Computed values

According to transition-state theory on ωB97M-V//r²SCAN+rVV10, the reaction O-H* + Hf(MeCp)2Me2 → O-Hf(MeCp)2Me* + CH4 (Hf(MeCp)2Me2 = dimethylbis(methylcyclopentadienyl)hafnium) at a full inhibitor layer of bis(dimethylamino)dimethylsilane (bound by SiMe2(NMe2)2 + H* → SiC4H12N* + C2H7N; 1.7 per nm²), less one molecule per cell, on non-crystalline HfO$_{2}$ with 6.7 surface OH groups per square nanometer (1.19 nm² cell, gas at 10 Pa) (remark: not checked against measurements; one patch of a glass that a learned potential made; with estimated vibrations) has an Arrhenius activation energy for reaction from the adsorbed state (250 °C) of 1.10 eV, a common logarithm of the forward reaction rate coefficient (per second, from the adsorbed state) at 250 °C of 0.9, a log10 of the backward rate constant (s⁻¹) at 250 °C of -10.0, an activation energy from the local Arrhenius slope for gaseous product desorption at 250 °C of 0.20 eV, a 250 °C desorption rate constant of the gaseous product, as log10(k/s⁻¹) of 11.0 and a log10 of the probability of reaction per gas-surface collision at 250 °C of -4.7. According to transition-state theory on HSE06-D3(BJ)//r²SCAN+rVV10, the reaction O-H* + HfCp2Cl2 → O-Hf(C5H5)2Cl* + HCl (HfCp2Cl2 = dichlorobis(cyclopentadienyl)hafnium) on methylated amorphous SiO$_{2}$ with 2.8 Si-CH$_{3}$/nm² and 1.4 OH/nm² (model of SiOCH) (1.45 nm² cell, gas at 10 Pa) (remark: r2SCAN+rVV10 missed its lab check on sticking probabilities; one patch of a glass that a learned potential made; the slab may have a lower form) has an Arrhenius activation energy for reaction from the adsorbed state (250 °C) of 0.61 eV, a common logarithm of the forward reaction rate coefficient (per second, from the adsorbed state) at 250 °C of 5.8, a log10 of the backward rate constant (s⁻¹) at 250 °C of 8.3 and a log10 of the probability of reaction per gas-surface collision at 250 °C of -3.4.